Nb8W [I4/mmm, #139], (110) slab, 13.8 Å thick film by hybrid DFT (HSE06) -> computed energy band gap 0.0 eV